Computed values

* UAuCu4 (F-43m), uniaxial strain ε = +1.6% along [001]: PBEsol (remark: not the ground state) volume 14.5 Å³/atom
* Ba2Mg4GaSn3 (P-4m2), +1.5% strain along the [001] axis, no transverse cell relaxation: r²SCAN density of states within about 0.2 eV of the Fermi level 0.349 states/eV per atom, energy relative to the unstrained cell 1.187 meV/atom, uniaxial stress, positive in tension 1.088 GPa
* Sr2CdPBi (P2_1/m): HISS mean electron effective mass 0.10 m_e
* MgHgZn3Te5 (Imm2): PBEsol mean electron effective mass 0.07 m_e
* Cr2Hf2C3 (R3m), ε_biax = +1% in the (10-10) plane: AM05 (remark: doubtful: the average over energy may be far from the value at the Fermi level itself, and can even change the other way) density of states within about 0.2 eV of the Fermi level 0.304 states/eV per atom
* YPtSn (F-43m): PBEsol elastic constant C44 29.22 GPa, Poisson's ratio (Hill average) 0.348, longitudinal speed of sound in a polycrystal 4.000 km/s, transverse speed of sound in a polycrystal 1.932 km/s, elastic Debye temperature 225.4 K
* Zr2HgAl (Amm2): PET-OMat-S (machine-learned potential) volume 20.9 Å³/atom
* SrAgBi (P-6m2): r²SCAN density of states within about 0.2 eV of the Fermi level 0.159 states/eV per atom, mean Fermi velocity 3.872 10⁵ m/s, shear modulus (Hill average) 20.29 GPa, Young's modulus (Hill average) 52.23 GPa, elastic constant C11 94.12 GPa, elastic constant C12 44.93 GPa
* LaNiSb (P6_3/mmc): LDA density of states within about 0.2 eV of the Fermi level 0.489 states/eV per atom
* TiAl2 (P6_422): optB86b-vdW density of states within about 0.2 eV of the Fermi level 1.276 states/eV per atom
* Hf2MnCo3 (R-3m): PBEsol lowest optical phonon at the zone centre (negative if imaginary) 124.6 cm⁻¹
* rock-salt ZrN (Fm-3m): PBEsol (remark: without LO-TO splitting) highest zone-center phonon frequency 500 cm-1
* ScTi3P2 (I4mm): r²SCAN formation energy -1.18 eV/atom
* Mo5Ru3Ni2 (Cm), under 5 GPa: PBEsol volume 13.5 Å³/atom
* WNi5PtCu5 (Cm): MS-PBEl density of states within about 0.4 eV of the Fermi level 0.615 states/eV per atom
* C6H16Al2Cl4N2 (P-1), uniaxial strain ε = +1% along [010]: MS1 computed smallest direct gap 6.646 eV